First-principles data

Task: estimate the HSE result for AuRu2Ti3 in P4/mmm, no. 123.
Answer: density of states within about 0.2 eV of the Fermi level 0.433 states/eV per atom

Task: estimate the r²SCAN result for Na2SiP2 in Ibam, no. 72.
Answer: static dielectric constant 13.4

Task: estimate the RPA@r2SCAN result for TaSi2 in Cmcm, no. 63.
Answer: formation energy -0.22 eV per atom
In the lab, TaSi2 (C40, P6222) shows a formation enthalpy of -27.7 kcal/mol, or -0.4 eV/atom (298 K).

Q: What does PET-MAD-S 1.6 (machine-learned potential) give for ordered MgSe0.5Te0.5 in I-42d, no. 122 (at 3 gigapascals)?
A: The mean lattice thermal conductivity at 300 K is 8.745 W/(m K), the lattice thermal conductivity across the c axis at 300 K is 8.877 W/(m K), the lattice thermal conductivity along the c axis at 300 K is 8.480 W/(m K) and the mean lattice thermal conductivity at 300 K with a single isotope of each element is 9.122 W/(m K).

Q: What does HSE give for BaSrW2O8 in I-4?
A: The highest zone-centre vibration of the computed cell is 960.6 cm⁻¹ and the energy of mixing from BaWO4 and SrWO4 in the I41/a structure is 9.327 meV/atom.

Q: What does PET-OMat-S (machine-learned potential) give for MgScY2 in P4mm, no. 99?
A: The elastic constant C44 is 34.98 GPa, the Poisson's ratio (Hill average) is 0.288, the longitudinal speed of sound in a polycrystal is 4.216 km/s, the transverse speed of sound in a polycrystal is 2.301 km/s and the elastic Debye temperature is 251.4 K.

Task: estimate the LDA result for Ga2InPSb2 in Cm, no. 8 (keeping the InGa2AsSb2 lattice).
Answer: theoretical band gap 0.00 eV

Q: What does LDA+SOC give for PtSn2NbS8 in P2/m, no. 10?
A: The density of states within about 0.4 eV of the Fermi level is 0.296 states/eV per atom.